Crystal & Symmetry & System & measured & Theory & Remark & Result \\
\hline
rubidium (Rb) & I4/mmm & (0 0 1) surface plane, 5.3 Å thick film & Rb (Im-3m): work function 2.26 eV (polycrystal, 298 K) & r2SCAN & - & work function Φ 1.93 eV \\
tritin tetroxide (Sn3O4) & Pbam & neutral tin vacancy (6-fold site), 42-atom simulation cell, Sn-rich chemical potentials & - & r2SCAN & - & ΔEf 3.91 eV \\
CdHgO2 & R-3m & (11-20) surface, 3.5 Å film & - & SOGGA & - & IP 5.77 eV \\
Ba2Ag2AsSb & P-6m2 & germanium-on-arsenic substitution, substituted fraction x = 1/4 & - & PBEsol & - & theoretical energy gap between occupied and unoccupied states 0.000 eV \\
Bi3AsSe3 & P2_1/m & chlorine-on-selenium substitution (site 1 of 3), substituted fraction x = 1/12 & - & r2SCAN & doubtful: the cells may differ in a second way, such as a distortion that only some of them made, so their differences needn't come from the stated change & theoretical largest gap near EF 0.611 eV; theoretical energy gap between occupied and unoccupied states 0.000 eV \\
BaPbCu2Te4 & Imma & - & - & r2SCAN & - & average distance from Pb to its 14 nearest neighbors 3.983 Å \\
Sc2Mn3Al & R-3m & neutral aluminum vacancy, 24 atoms/cell & - & r2SCAN & - & density of states within about 0.4 eV of the Fermi energy 0.890 states/eV per atom \\
HfTiPd & Pnma & - & - & SevenNet-0 (machine-learned potential) & - & average volume per atom 18.6 Å^3/atom \\
Rb2LiRhBr6 & P-3m1 & (10-10) surface plane, 6.3 Å thick film & - & HSE12s+SOC & - & theoretical direct gap Eg,dir 3.330 eV \\
Ti2As & P31m & niobium-on-titanium substitution (12-fold site), substituted fraction x = 1/18 & - & PBEsol & - & density of states within about 0.4 eV of the Fermi energy 0.935 states/eV per atom \\
Y2CuS2Te2O14 & P-1 & selenium-on-sulfur substitution, substituted fraction x = 1/6 & - & HISS & - & theoretical energy gap between occupied and unoccupied states 5.186 eV; total magnetization of the cell 3 Bohr magnetons; largest atomic spin magnetic moment 0.800 Bohr magnetons \\
KBiSeTe & R3m & (11-20) surface, 10.9 Å film & - & PBEsol & - & IP 4.41 eV \\
Cu2Al3 & P-3m1 & mercury-on-aluminum substitution (11-fold site), substituted fraction x = 1/18 & - & TASK & - & density of states within about 0.4 eV of the Fermi energy 0.211 states/eV per atom \\
FeRhSe2 & P-4m2 & tellurium-on-selenium substitution, with 6.25% tellurium & - & rVV10 & doubtful & unit-cell parameter a 3.851 Å; length of lattice vector c 5.591 Å; average distance from the dopant site to its 4 nearest neighbors 2.621 Å; change in cell volume per atom 3.309 % \\
L12 Fe3Ga & - & molybdenum-on-gallium substitution, substituted fraction x = 1/8 & - & r2SCAN & doubtful & energy of substitution 2.41 eV \\
CaLaS2 & P4/mmm & (110) surface, 8.6 Å film & - & optB88-vdW & doubtful & density of states within about 0.2 eV of the Fermi energy 0.299 states/eV per atom \\